formula & space group & theory & remark & result & lab value \\
\hline
K3HCl2 & P-3m1 & DFT (r2SCAN) & - & density ρ 1.830 g cm⁻³; mean NN distance 3.032 Å; lattice parameter a 4.319 Å; lattice constant c 10.63 Å; mean K-site bond distance (CN = 6) 3.061 Å & - \\
Zn$_{2}$ZrN$_{2}$ & P$\bar{3}$m1, no. 164 & DFT (r2SCAN) & - & density ρ 6.577 g cm⁻³; mean NN distance 2.236 Å; lattice parameter a 3.199 Å; lattice constant c 7.124 Å; mean Zn-site bond distance (CN = 3) 2.278 Å & - \\
YTiPt & P4/nmm, no. 129 & DFT (r2SCAN) & - & density ρ 8.527 g cm⁻³; mean NN distance 2.680 Å; lattice parameter a 4.426 Å; lattice constant c 6.597 Å; mean Ti-site bond distance (CN = 4) 2.574 Å & - \\
SrHgC$_{2}$O$_{6}$ & R$\bar{3}$, no. 148 & hybrid DFT (HSE06) & - & density ρ 5.035 g cm⁻³; mean NN distance 1.519 Å; lattice parameter a 5.136 Å; lattice constant c 17.68 Å; mean Hg-site bond distance (CN = 6) 2.384 Å & - \\
CaIrAu & Imma, no. 74 & DFT (r2SCAN) & - & density ρ 12.34 g cm⁻³; mean NN distance 2.839 Å; lattice parameter a 5.314 Å; lattice parameter b 5.613 Å; lattice constant c 7.747 Å; mean Au-site bond distance (CN = 12) 2.974 Å & - \\
Bi2MgSn & I-42d & DFT (r2SCAN) & - & density ρ 6.195 g cm⁻³; mean NN distance 2.892 Å; lattice parameter a 6.726 Å; lattice constant c 13.30 Å; mean Bi-site bond distance (CN = 4) 2.901 Å & - \\
LaCoPtAs$_{2}$ & I$\bar{4}$m2, no. 119 & DFT (PBEsol) & - & density ρ 9.860 g cm⁻³; mean NN distance 2.592 Å; average nearest-neighbor distance around Pt (CN = 4) 2.440 Å & - \\
LaZnPN & R3m & DFT (r2SCAN) & - & density ρ 5.231 g cm⁻³; mean NN distance 2.168 Å; lattice parameter a 3.954 Å; lattice constant c 17.54 Å; mean P-site bond distance (CN = 3) 2.456 Å & - \\
Sn$_{2}$Si$_{2}$Ge & R3m, no. 160 & DFT (r2SCAN) & - & density ρ 4.625 g cm⁻³; mean NN distance 2.506 Å; lattice parameter a 4.203 Å; lattice constant c 51.58 Å; average nearest-neighbor distance around Si (CN = 4) 2.539 Å; average nearest-neighbor distance around Ge (CN = 4) 2.553 Å & - \\
VNb2Pt & P42/mmc & DFT (r2SCAN) & - & density ρ 11.01 g cm⁻³; mean NN distance 2.600 Å; lattice parameter a 5.086 Å; lattice constant c 5.037 Å; mean V-site bond distance (CN = 14) 2.946 Å & - \\
LaEr2In & P4/mmm & DFT (PBEsol) & doubtful: the run may have ended in a false, metastable or unconverged electronic or spin state & density ρ 8.181 g cm⁻³; mean NN distance 3.325 Å; lattice parameter a 3.582 Å; lattice constant c 9.305 Å; mean Er-site bond distance (CN = 13) 3.534 Å & - \\
GaAlB$_{2}$As$_{4}$ & Pm, no. 6 & hybrid DFT (HSE06) & - & density ρ 4.785 g cm⁻³; mean NN distance 2.177 Å; lattice parameter a 6.378 Å; lattice parameter b 3.687 Å; lattice constant c 6.524 Å; lattice angle β of the conventional cell 109.0 deg & - \\
Sn$_{5}$C$_{4}$Si$_{3}$ & P3m1, no. 156 & DFT (r2SCAN) & - & density ρ 5.609 g cm⁻³; mean NN distance 2.191 Å; lattice parameter a 3.262 Å; lattice constant c 23.32 Å; mean C-site bond distance (CN = 4) 1.989 Å & - \\
MgCd$_{2}$Zn$_{5}$O$_{8}$ & P3m1, no. 156 & DFT (r2SCAN) & - & density ρ 5.698 g cm⁻³; mean NN distance 1.986 Å; lattice parameter a 3.302 Å; lattice constant c 21.72 Å; mean O-site bond distance (CN = 4) 2.031 Å & - \\
Hf$_{4}$TeSe$_{3}$ & I4mm, no. 107 & r²SCAN+D3(BJ) & - & density ρ 10.61 g cm⁻³; mean NN distance 2.743 Å; lattice parameter a 5.039 Å; lattice constant c 13.29 Å; average nearest-neighbor distance around Te (CN = 5) 2.989 Å; average nearest-neighbor distance around Se (CN = 5) 2.752 Å & - \\
NaCN & Cc & DFT (PBEsol) & - & density ρ 1.678 g cm⁻³; mean NN distance 1.606 Å; lattice parameter b 3.797 Å; mean Na-site bond distance (CN = 6) 2.602 Å & NaCN (cubic, NaCl type (NaCN I), Fm-3m): density 1.599 g/cm³ (293 K) \\
YGdAl$_{4}$ & F$\bar{4}$3m, no. 216 & DFT (PBEsol) & - & density ρ 4.920 g cm⁻³; mean NN distance 2.923 Å; lattice parameter a 7.819 Å; mean Gd-site bond distance (CN = 16) 3.278 Å & - \\
TiSnO4 & Cmmm & DFT (r2SCAN) & - & density ρ 5.670 g cm⁻³; mean NN distance 1.981 Å; lattice parameter a 6.618 Å; lattice parameter b 6.643 Å; lattice constant c 3.071 Å; mean Ti-site bond distance (CN = 6) 1.972 Å & - \\
TlSnBr3 & R-3 & rVV10 & - & density ρ 4.895 g cm⁻³; mean NN distance 3.061 Å; lattice parameter a 7.841 Å; lattice constant c 21.51 Å; average first-shell bond length around the Br site 3.013 Å & - \\
RuCuAl$_{6}$ & Fm$\bar{3}$m, no. 225 & DFT (r2SCAN) & - & density ρ 4.760 g cm⁻³; mean NN distance 2.721 Å; lattice parameter a 7.695 Å; mean Ru-site bond distance (CN = 12) 2.721 Å & - \\
zirconium monosulfide (ZrS) & I4$_{1}$md, no. 109 & DFT (PBEsol) & - & density ρ 5.928 g cm⁻³; mean NN distance 2.605 Å; lattice parameter a 3.405 Å; lattice constant c 11.91 Å; mean Zr-site bond distance (CN = 6) 2.608 Å & - \\
GaAlSb$_{2}$ & I$\bar{4}$2d, no. 122 & DFT (r2SCAN) & - & density ρ 4.835 g cm⁻³; mean NN distance 2.663 Å; lattice parameter a 6.160 Å; lattice constant c 12.32 Å; min. NN distance for Ga 2.660 Å & - \\
ZnTe & P42/mnm & DFT (r2SCAN) & - & density ρ 5.326 g cm⁻³; mean NN distance 2.626 Å; lattice parameter a 7.443 Å; lattice constant c 4.344 Å; mean Zn-site bond distance (CN = 4) 2.653 Å & ZnTe (cubic, F-43m): density 5.636 g/cm³ (single crystal, 298 K) \\
Ta$_{4}$Zr$_{3}$TiSi$_{4}$ & C2/m, no. 12 & DFT (r2SCAN) & - & density ρ 9.389 g cm⁻³; mean NN distance 2.611 Å; lattice parameter a 5.296 Å; lattice parameter b 14.63 Å; lattice constant c 5.289 Å; lattice angle β of the conventional cell 91.87 deg & - \\